PBE run on monoclinic RbAgHfTe3 (#11), (010) face, thickness t = 6.3 Å (remark: doubtful: it includes the strain energy of another functional's geometry) finished: surface energy per unit area = 0.35 J/m2
PBE run on orthorhombic ordered Mg0.25Zn0.75O (#38), (010) face, thickness t = 4.0 Å finished: surface energy per unit area = 2.60 J/m2
LDA run on NaNbSeS (P-6m2), (11-20) surface, 6.8 Å film finished: surface energy per unit area = 1.41 J/m2
rigid-ion Morse (force field) run on SnSiO4 (Cmmm), (010) surface, 12.8 Å film finished: surface energy per unit area = 1.94 J/m2
LDA run on orthorhombic Ti2Ni2GeSi (#31), (100) face, thickness t = 3.6 Å finished: surface energy per unit area = 2.38 J/m2
r2SCAN+D3(BJ) run on antifluorite Ca2Si, (111) face, thickness t = 4.1 Å (remark: doubtful: it includes the strain energy of another functional's geometry) finished: surface energy per unit area = 0.62 J/m2
vdW-DF run on hexagonal MnZn3 (#194), (0001) face, thickness t = 6.5 Å finished: surface energy per unit area = 1.19 J/m2
r2SCAN+SOC run on HfTi2N3 (P-3m1), (10-10) surface, 7.9 Å film (remark: doubtful: it includes the strain energy of another functional's geometry) finished: surface energy per unit area = 2.72 J/m2
r²SCAN run on β-Sn3N4, (0001) face, thickness t = 8.6 Å (remark: doubtful: it includes the strain energy of another functional's geometry) finished: surface energy per unit area = 1.86 J/m2
r²SCAN run on tetragonal LaSH (#129), (100) face, thickness t = 16.3 Å finished: surface energy per unit area = 1.03 J/m2
r²SCAN run on PtPdGeSi (P21/m), (010) surface, 3.6 Å film (remark: doubtful: it includes the strain energy of another functional's geometry) finished: surface energy per unit area = 1.04 J/m2
PBE run on orthorhombic MoB4 (#71), (110) face, thickness t = 10.2 Å finished: surface energy per unit area = 1.97 J/m2
PBEsol run on monoclinic Mn3As2 (#12), (010) face, thickness t = 6.9 Å finished: surface energy per unit area = 1.39 J/m2
PET-OMat-S (machine-learned potential) run on orthorhombic TiTaSi2 (#71), (100) face, thickness t = 7.1 Å finished: surface energy per unit area = 1.82 J/m2
PBEsol run on TlInS2-III (P63/mmc), (11-20) surface, 9.6 Å film finished: surface energy per unit area = 0.45 J/m2
r²SCAN run on Al3PAs2 (I-4m2), (100) surface, 10.0 Å film finished: surface energy per unit area = 0.92 J/m2
r2SCAN+D3(BJ) run on orthorhombic CuBiSCl2 (#63), (100) face, thickness t = 8.0 Å (remark: doubtful: it includes the strain energy of another functional's geometry) finished: surface energy per unit area = 0.44 J/m2
LDA run on hexagonal PbTi3 (#194), (0001) face, thickness t = 7.0 Å finished: surface energy per unit area = 1.75 J/m2
rev-vdW-DF2 run on hexagonal AlInO3 (#194), (10-10) face, thickness t = 11.4 Å (remark: doubtful: it includes the strain energy of another functional's geometry) finished: surface energy per unit area = 1.17 J/m2
PBE run on NiAs-type NiBi, (10-10) face, thickness t = 14.2 Å (remark: doubtful: it includes the strain energy of another functional's geometry) finished: surface energy per unit area = 0.64 J/m2
PBEsol run on monoclinic Si2GeN4 (#11), (010) face, thickness t = 4.4 Å (remark: doubtful: it includes the strain energy of another functional's geometry) finished: surface energy per unit area = 2.72 J/m2
LDA run on monoclinic Si5C3Ge2 (#5), (100) face, thickness t = 7.6 Å (remark: doubtful: it includes the strain energy of another functional's geometry) finished: surface energy per unit area = 1.87 J/m2
PET-OMat-S (machine-learned potential) run on monoclinic NaCr2S4 (#10), (110) face, thickness t = 14.9 Å finished: surface energy per unit area = 0.36 J/m2
r²SCAN run on cubic Fe (#225), (111) face, thickness t = 7.9 Å (remark: doubtful: it includes the strain energy of another functional's geometry) finished: surface energy per unit area = 3.03 J/m2 [measured: Fe (bcc, Im-3m): mean surface energy 2.1 J/m²]
MACE-MPA-0 (machine-learned potential) run on trigonal SnGe2SeTe2 (#156), (11-20) face, thickness t = 6.3 Å finished: surface energy per unit area = 0.32 J/m2
CHGNet 0.3.0 (machine-learned potential) run on orthorhombic AlNbO4 (#65), (010) face, thickness t = 6.5 Å finished: surface energy per unit area = 0.29 J/m2
rev-vdW-DF2 run on orthorhombic PtPdSi2 (#26), (010) face, thickness t = 12.1 Å (remark: doubtful: it includes the strain energy of another functional's geometry) finished: surface energy per unit area = 2.21 J/m2
PBE+D3 run on trigonal InAlPAs (#156), (11-20) face, thickness t = 4.1 Å (remark: doubtful: it includes the strain energy of another functional's geometry) finished: surface energy per unit area = 0.60 J/m2
PET-MAD-S 1.6 (machine-learned potential) run on InBi (F-43m), (110) surface, 4.8 Å film finished: surface energy per unit area = 0.32 J/m2
r²SCAN run on rhombohedral Hg2AsI (#160), (11-20) face, thickness t = 6.7 Å (remark: doubtful: it includes the strain energy of another functional's geometry) finished: surface energy per unit area = 0.07 J/m2
optB88-vdW run on rhombohedral ordered Cd0.8Zn0.2Te (#160), (11-20) face, thickness t = 6.8 Å (remark: doubtful: it includes the strain energy of another functional's geometry) finished: surface energy per unit area = 0.34 J/m2
MACE-MPA-0 (machine-learned potential) run on Zr2PtNi (P21/m), (010) surface, 4.2 Å film finished: surface energy per unit area = 1.68 J/m2